DFT results

Q: What does r2SCAN + SOC give for Cs2KLiSe2 (Ibam)?
A: The valence spin splitting is 0.00 meV, the valence spin splitting coefficient α is 0.00 eV Å, the conduction spin splitting is 0.00 meV and the conduction spin splitting coefficient α is 0.00 eV Å.

Q: What does r2SCAN + SOC give for LiAl2SbO6 (R3)?
A: The valence spin splitting is 6 meV and the conduction spin splitting is 0.00 meV.

Q: What does r2SCAN + SOC give for ZnInGaTeS3 (P1)?
A: The valence spin splitting is 10 meV, the valence spin splitting coefficient α is 0.21 eV Å, the conduction spin splitting is 7 meV and the conduction spin splitting coefficient α is 0.31 eV Å.

Task: estimate the r2SCAN + SOC result for K2TiSi6O15 (P-1).
Answer: valence spin splitting 0.00 meV, valence spin splitting coefficient α 0.00 eV Å, conduction spin splitting 0.00 meV and conduction spin splitting coefficient α 0.00 eV Å

Task: estimate the r2SCAN + SOC result for KNa2AsO4 (I-42m).
Answer: valence spin splitting 1 meV and conduction spin splitting 0.00 meV

Q: What does r2SCAN + SOC give for AgBiP2S6 (P-1)?
A: The valence spin splitting is 0.00 meV, the valence spin splitting coefficient α is 0.00 eV Å, the conduction spin splitting is 0.00 meV and the conduction spin splitting coefficient α is 0.00 eV Å.

Q: What does r2SCAN + SOC give for LiLuNiSn (F-43m)?
A: The valence spin splitting is 40 meV and the conduction spin splitting is 0.00 meV.

Q: What does r2SCAN + SOC give for Zr(O2)(SO4) (Pnma)?
A: The valence spin splitting is 0.00 meV, the valence spin splitting coefficient α is 0.00 eV Å, the conduction spin splitting is 0.00 meV and the conduction spin splitting coefficient α is 0.00 eV Å.